DFT results

With rev-vdW-DF2, we obtain for SiHI₂ adsorbed on the (10-12) facet of TaSi₂ with Si as the terminating layer (remark: some starts fell apart, so it may be short-lived) a nearest surface Ta distance from adsorbate Si of 2.57 Å, a nearest surface Ta distance from adsorbate I of 3.12 Å, a nearest surface Si distance from adsorbate I of 3.13 Å, a longest intra-adsorbate I-Si bond length of 2.68 Å and a d_Si–H of the adsorbed species of 1.50 Å.
Calculations on SiH3(NMe2) adsorbed on bare θ-TaN(0001), ending in Ta (coverage 1.12 per nm², intact) with r²SCAN+rVV10 (remark: the surface is metastable, as it has a lower form; at best metastable, as a reacted form is lower in r2SCAN+rVV10) yield a minimum Si-Ta distance between adsorbate Si and surface Ta of 2.58 Å, a minimum N-Ta distance between adsorbate N and surface Ta of 2.31 Å, a minimum H-Ta distance between adsorbate H and surface Ta of 1.88 Å, a maximum adsorption-induced Si–H bond length change of 0.239 Å, a maximum adsorption-induced Si–N bond length change of 0.131 Å and a maximum adsorption-induced C–N bond length change of 0.028 Å.